Within DFT-LDA, Sc1 Si2 Ti3 (Fmm2, No. 42) (remark: doubtful: it includes the strain energy of another functional's geometry) is found to have a heat of formation of -0.63 eV atom⁻¹.
ordered Sn$_{0.5}$Ge$_{1.5}$C$_{3}$ (I$\bar{4}$m2, No. 119) was studied in TPSS, where its heat of formation equals 0.86 eV atom⁻¹.
Within SevenNet-l3i5 (machine-learned potential), La2PdAgO6 (R-3) is found to have a heat of formation of -1.85 eV atom⁻¹.
S4 Te2 Zr3 (P$\bar{3}$m1, No. 164) was studied in HSE06+D3(BJ) (remark: doubtful: it includes the strain energy of another functional's geometry), where its heat of formation equals -1.55 eV atom⁻¹.